Q: What does HSE give for Nb on Zr's site next to interstitial H in monoclinic ZrO2 (P21/c) (charge +1, spin 1/2, about C1 symmetry, nucleus: Zr with 7 O at 2.05 to 2.26 Å, 3.54 Å from the atom with the most spin) (remark: hardly checked against measurements for such a metal; the isotropic part lacks core polarization)?
A: The Zr-91 spin-dipolar hyperfine constant A_dip (A∥ = A_iso + 2A_dip) is -0.50 MHz.

Task: estimate the PBEsol on HSE06 geometries result for a nearest-neighbor Sr_{Hf}–Ta_{Hf} pair in ordered Hf0.5Zr0.5O2 (Pc) (polar orthorhombic phase, Hf and Zr in alternate (001) planes, charge -2, spin 1/2, about C1 symmetry, nucleus: Zr with 7 O at 2.07 to 2.23 Å, 3.44 Å from the atom with the most spin) (remark: hardly checked against measurements for such a metal; the isotropic part lacks core polarization).
Answer: Zr-91 spin-dipolar hyperfine constant A_dip (A∥ = A_iso + 2A_dip) -1.17 MHz